We ran BEEF-vdW on Si_Al in CaAl2Te4 in Cccm, #66 (1 in 12) and found that its calculated largest energy gap near the Fermi level is 1.053 eV and its calculated electronic gap between occupied and empty levels is 0.000 eV. When a neutral Sc interstitial in Sc2S3 in R-3 (30-atom cell) is calculated with DD-PBE0 (remark: doubtful), the total magnetization of the cell is 0.500 μB and the largest single-site spin moment (m_max) is 0.171 μB. When Bi_Zn in zinc metasilicate ilmenite (1 in 8) is calculated with PBEsol+D3, the calculated largest energy gap near the Fermi level is 3.021 eV and the calculated electronic gap between occupied and empty levels is 0.000 eV. We ran r²SCAN+D4 on neutral V_Ga (site 1 of 3) in Ga3AlAs2Sb2 in P1, #1 (32-atom cell, from the pure elements) (remark: doubtful: it includes the strain energy of another functional's geometry) and found that its ΔEf is 3.16 eV. We ran HSE06 on Cl_O (next to 2 Ru) in Ba3ZrRu2O9 in P63/mmc, #194 (1 in 18) (remark: doubtful: the cells may differ in a second way, such as a distortion that only some of them made, so their differences needn't come from the stated change) and found that its electronic density of states near the Fermi level (within about 0.4 eV) is 0.141 states/eV per atom. When the (101) surface of Sc2TiRh3 in P4/mmm (11.9 Å film) is calculated with r2SCAN, the WF is 3.48 eV. We ran MS0 on Mg_Al in Li5AlS4 in P21/m, #11 (1 in 4) (remark: doubtful: it includes the strain energy of another functional's geometry) and found that its substitutional energy is 1.98 eV. When Cs_Ba in Ba2Pd4CuSn3 in P-4m2, #115 (1 in 8) is calculated with GAM (remark: doubtful: it includes the strain energy of another functional's geometry), the substitutional energy is 1.82 eV. We ran LAK on Au substituting for Al in AlB2 in P6/mmm (4.17% Au) and found that its electronic density of states near the Fermi level (within about 0.4 eV) is 0.128 states/eV per atom. We ran HSE06 on the (11-20) surface of KHS in R3m (9.8 Å film) and found that its calculated direct band gap is 4.077 eV. We ran LDA on In5N4P in R3m, #160 and found that its formation energy is -0.20 eV/atom. When a neutral Pt vacancy (site 4 of 4) in Pt9CuIn2 in P4/mmm (24-atom cell, from the pure elements) is calculated with r2SCAN, the ΔEf is 0.92 eV. When the (100) surface of ScNi2P2 in I4/mmm (7.4 Å film) is calculated with vdW-DF, the electronic density of states near the Fermi level (within about 0.2 eV) is 0.532 states/eV per atom. We ran r²SCAN+D3(BJ) on N_O (1-fold site) in AgCrO3F in C2/m, #12 (8.33% N) and found that its total magnetization of the cell is 1 μB and its largest single-site spin moment (m_max) is 0.358 μB. We ran HSE06 on the (100) surface of Ti2TaW2Mo4 in C2/m (6.4 Å film) and found that its WF is 4.24 eV. We ran HSEsol on the (10-10) surface of Ti2Cu3Si in P63/mmc, #194 (4.2 Å film) and found that its electronic density of states near the Fermi level (within about 0.2 eV) is 0.380 states/eV per atom and its near-EF spin polarization is 3.68 %.